formula & case & functional & remark & result \\
\hline
amorphous SiO2 with 4.1 OH per nm² & etch step (*O)2Si(OH)2 + HF(g) → (*O)2SiF(OH) + H2O(g) (HF replacing OH), at a site where one Si atom starts bonded to O at 1.60, O at 1.63, O at 1.64, O at 1.64 Å, 1.45 nm² cell & transition-state theory on RPBE//r²SCAN+rVV10 & r2SCAN+rVV10 missed its lab check on barriers; one patch of a glass that a learned potential made; one site of one small amorphous model; the surface is metastable, as it has a lower form & log10 of the rate coefficient in s⁻¹ for crossing the activation barrier from the adsorbed state, 25 °C -6.0; log10 of the rate coefficient in s⁻¹ for crossing the activation barrier from the adsorbed state, 250 °C 1.8; log10 of the rate coefficient in s⁻¹ for crossing the activation barrier from the adsorbed state, 600 °C 5.9 \\
amorphous oxide with a metal composition of In:Ga:Zn = 3:1:1 & O atom (bonded to 3 In at 2.08 to 2.13 Å) (the lower in coupling of 2 such), defect-free, quenched sample 8 & HSE06 on r²SCAN geometries & such values missed their lab check; a learned potential made the glass & electric quadrupole coupling constant C_Q of the O-17 nucleus 5.25 MHz \\
CuCl(110) & reaction Cu* + Cl* + DME(g) → Cu vacancy + CuCl(DME)(g) (DME = 1,2-dimethoxyethane) at a top Cu atom (originally bonded to 3 Cl), 1.60 nm² cell & HSE06-D3(BJ)//r²SCAN+rVV10 & not checked against measurements; the whole slab distorted, so it may not be the real surface & overall reaction energy, normalized per atom removed 1.53 eV \\
transfer of a cyclo[CCHCHCHCH] ligand from Ni(cyclo[CCHCHCHCH])(CH2CHCH2)* to the Al-terminated Ni2Al3(10-11) surface, leaving Ni(CH2CHCH2)* & - & r²SCAN+rVV10//rev-vdW-DF2 & this method puts whole depositions too far uphill; an adsorbate's ring lies on the surface, and has nearly left its metal & reaction energy at infinite separation of the adsorbed species -0.23 eV \\
Si4O5N2 on Si(001) & N atom (bonded to 2 Si at 1.61 Å with an angle of 157°; 3.7 Å from the defect's centre; 1.7 Å into the amorphous Si4O5N2 from the interface) at an N vacancy (charge -1; 1.6 Å into the amorphous Si4O5N2 from the interface) in a stack & r²SCAN ΔSCF on HSE06 geometries & atoms' shifts narrowly missed their lab check; one small model of the interface & N 1s binding energy shift relative to the average inside the defect-free amorphous Si4O5N2 -3.39 eV \\
ligand-exchange pathway from InHCl2 + SiH4 to InH2Cl + SiH3Cl in the gas phase & - & transition-state theory with Eckart tunneling on PW6B95-D3(BJ)//ωB97X-D3(BJ) & not checked against measurements & log10(k∞/cm³ molecule⁻¹ s⁻¹) at 100 °C -23.9; log10(k∞/cm³ molecule⁻¹ s⁻¹) at 200 °C -21.6; log10(k∞/cm³ molecule⁻¹ s⁻¹) at 300 °C -20.1; log10(k∞/cm³ molecule⁻¹ s⁻¹) at 400 °C -19.0 \\
sapphire (Al2O3) & H_i-Hf_Al, charge -1, spin 1/2, about C1 symmetry, nucleus: Al with 6 O at 1.83 to 1.98 Å, 3.66 Å from the atom with the most spin & r²SCAN on HSE06 geometries & the isotropic part lacks core polarization & ²⁷Al isotropic hyperfine coupling constant 25.1 MHz; ²⁷Al dipolar hyperfine coupling b (A∥ = a_iso + 2b) 0.87 MHz \\
tetragonal P42/nmc ZrO2 with Ba and Ta substituting 6.25% and 12.5% of the cations, respectively & stress-free, one quasi-random Zr26Ta4Ba2O64 cell & PBEsol & not checked against measurements; the tetragonal cell is distorted, and is tetragonal only on average & average ion-clamped dielectric constant ε∞ 5.59 \\